Calculated properties

Compound & Symmetry & Functional & Result \\
\hline
HgI2Br8 & C2/m & r²SCAN+rVV10 & main component Vzz of the EFG tensor at Hg -58.5 ×10²¹ V/m²; EFG asymmetry (Hg) 0.17; magnitude of the Hg quadrupole coupling constant 547 MHz; highest nuclear quadrupole resonance frequency of mercury 275 MHz \\
La2RhPt & P21/m & r2SCAN & main component Vzz of the EFG tensor at Pt 15.6 ×10²¹ V/m²; EFG asymmetry (Pt) 0.17 \\
ZnIrSr₂ & No. 38 & r2SCAN & main component Vzz of the EFG tensor at Ir 10.4 ×10²¹ V/m²; EFG asymmetry (Ir) 0.44; magnitude of the Ir quadrupole coupling constant 206 MHz; highest nuclear quadrupole resonance frequency of iridium 106 MHz \\
Ag2HgSnTeS3 & Cm & r²SCAN+rVV10 & main component Vzz of the EFG tensor at Hg 11.9 ×10²¹ V/m²; EFG asymmetry (Hg) 0.70; magnitude of the Hg quadrupole coupling constant 111 MHz; highest nuclear quadrupole resonance frequency of mercury 59.9 MHz \\
CrCo2Ir & Ama2 & r2SCAN & main component Vzz of the EFG tensor at Ir -10.4 ×10²¹ V/m²; EFG asymmetry (Ir) 0.71 \\
AuCsSiSe₃ & No. 12 & r²SCAN+rVV10 & main component Vzz of the EFG tensor at Au -52.3 ×10²¹ V/m²; EFG asymmetry (Au) 0.06 \\
Ir₂Ni₅Cr₂ & No. 2 & r2SCAN & main component Vzz of the EFG tensor at Ir 7.07 ×10²¹ V/m²; EFG asymmetry (Ir) 0.56 \\
PtPd₈Ca₃ & No. 166 & r2SCAN & main component Vzz of the EFG tensor at Pt -20.2 ×10²¹ V/m²; EFG asymmetry (Pt) 0.00 \\
AlAu₂Nb₂ & No. 65 & r2SCAN & main component Vzz of the EFG tensor at Au 22.6 ×10²¹ V/m²; EFG asymmetry (Au) 0.55 \\
GaAu₂Cu₈ & No. 2 & r2SCAN & main component Vzz of the EFG tensor at Au 3.86 ×10²¹ V/m²; EFG asymmetry (Au) 0.29; magnitude of the Au quadrupole coupling constant 51.1 MHz; highest nuclear quadrupole resonance frequency of gold 25.9 MHz \\
GaAuCa₂ & No. 38 & r2SCAN & main component Vzz of the EFG tensor at Au -28.4 ×10²¹ V/m²; EFG asymmetry (Au) 0.87; magnitude of the Au quadrupole coupling constant 376 MHz; highest nuclear quadrupole resonance frequency of gold 211 MHz \\
AuCa₄N₂ & No. 63 & r2SCAN & main component Vzz of the EFG tensor at Au 19.9 ×10²¹ V/m²; EFG asymmetry (Au) 0.79; magnitude of the Au quadrupole coupling constant 263 MHz; highest nuclear quadrupole resonance frequency of gold 144 MHz \\
Zn₆AuPt₂ & No. 71 & r2SCAN & main component Vzz of the EFG tensor at Pt 12.0 ×10²¹ V/m²; EFG asymmetry (Pt) 0.27; main component Vzz of the EFG tensor at Au 13.8 ×10²¹ V/m²; EFG asymmetry (Au) 0.03; magnitude of the Au quadrupole coupling constant 182 MHz; highest nuclear quadrupole resonance frequency of gold 91.0 MHz \\
AlPt₂Sr & No. 166 & r2SCAN & main component Vzz of the EFG tensor at Pt -18.5 ×10²¹ V/m²; EFG asymmetry (Pt) 0.49 \\
PtRu₅V₆ & No. 65 & r2SCAN & main component Vzz of the EFG tensor at Pt 2.65 ×10²¹ V/m²; EFG asymmetry (Pt) 0.21 \\
Hf3Ru2Pt & P4/mmm & r2SCAN & main component Vzz of the EFG tensor at Pt -2.97 ×10²¹ V/m²; EFG asymmetry (Pt) 0.00 \\
RuRh4Pt4 & I4/mmm & r2SCAN & main component Vzz of the EFG tensor at Pt 0.37 ×10²¹ V/m²; EFG asymmetry (Pt) 0.68 \\
ZnAuLaGe₂ & No. 119 & r2SCAN & main component Vzz of the EFG tensor at Au -9.18 ×10²¹ V/m²; EFG asymmetry (Au) 0.00 \\
HgTlICl₂ & No. 11 & r²SCAN+rVV10 & main component Vzz of the EFG tensor at Tl -4.06 ×10²¹ V/m²; main component Vzz of the EFG tensor at Hg 32.1 ×10²¹ V/m²; EFG asymmetry (Hg) 0.87; magnitude of the Hg quadrupole coupling constant 301 MHz; highest nuclear quadrupole resonance frequency of mercury 168 MHz \\
Ga₂AuCu & No. 44 & r2SCAN & main component Vzz of the EFG tensor at Au -9.29 ×10²¹ V/m²; EFG asymmetry (Au) 0.58 \\
GaAuCuPd & No. 47 & r2SCAN & main component Vzz of the EFG tensor at Au -14.6 ×10²¹ V/m²; EFG asymmetry (Au) 0.68; magnitude of the Au quadrupole coupling constant 193 MHz; highest nuclear quadrupole resonance frequency of gold 104 MHz \\
Ir2Ga5 & C2/c & r2SCAN & main component Vzz of the EFG tensor at Ir -11.6 ×10²¹ V/m²; EFG asymmetry (Ir) 0.57; magnitude of the Ir quadrupole coupling constant 229 MHz; highest nuclear quadrupole resonance frequency of iridium 120 MHz \\
GaPt₂Sc₃ & No. 123 & r2SCAN & main component Vzz of the EFG tensor at Pt -3.92 ×10²¹ V/m²; EFG asymmetry (Pt) 0.00 \\
SnHg₂Cs₃Br₉ & No. 164 & r²SCAN+rVV10 & main component Vzz of the EFG tensor at Hg 0.74 ×10²¹ V/m²; EFG asymmetry (Hg) 0.00; magnitude of the Hg quadrupole coupling constant 6.90 MHz; highest nuclear quadrupole resonance frequency of mercury 3.45 MHz \\
La₄GeBi & No. 11 & r2SCAN & main component Vzz of the EFG tensor at Ge 4.80 ×10²¹ V/m²; EFG asymmetry (Ge) 0.98; magnitude of the Ge quadrupole coupling constant 22.7 MHz; highest nuclear quadrupole resonance frequency of germanium 3.48 MHz; main component Vzz of the EFG tensor at Bi 21.6 ×10²¹ V/m²; EFG asymmetry (Bi) 0.24 \\
Ir₂Mg₃La₄ & No. 10 & r2SCAN & main component Vzz of the EFG tensor at Ir 26.2 ×10²¹ V/m²; EFG asymmetry (Ir) 0.82; magnitude of the Ir quadrupole coupling constant 518 MHz; highest nuclear quadrupole resonance frequency of iridium 287 MHz \\
CdHg₂MgS₄ & No. 121 & r²SCAN+rVV10 & main component Vzz of the EFG tensor at Hg -1.81 ×10²¹ V/m²; EFG asymmetry (Hg) 0.00 \\
NiPtGa2 & C2/m & r2SCAN & main component Vzz of the EFG tensor at Pt 16.2 ×10²¹ V/m²; EFG asymmetry (Pt) 0.94 \\
SnAuCa₄N₂ & No. 38 & r2SCAN & main component Vzz of the EFG tensor at Au -43.2 ×10²¹ V/m²; EFG asymmetry (Au) 0.09; magnitude of the Au quadrupole coupling constant 571 MHz; highest nuclear quadrupole resonance frequency of gold 286 MHz \\
AuRbCsH₃ & No. 194 & r2SCAN & main component Vzz of the EFG tensor at Au 96.6 ×10²¹ V/m²; EFG asymmetry (Au) 0.00; magnitude of the Au quadrupole coupling constant 1278 MHz; highest nuclear quadrupole resonance frequency of gold 639 MHz \\
V12IrAl3 & Pmmm & r2SCAN & main component Vzz of the EFG tensor at Ir -1.96 ×10²¹ V/m²; EFG asymmetry (Ir) 0.25; magnitude of the Ir quadrupole coupling constant 38.7 MHz; highest nuclear quadrupole resonance frequency of iridium 19.5 MHz \\
ZnAu₂Nb & No. 123 & r2SCAN & main component Vzz of the EFG tensor at Au -1.28 ×10²¹ V/m²; EFG asymmetry (Au) 0.00 \\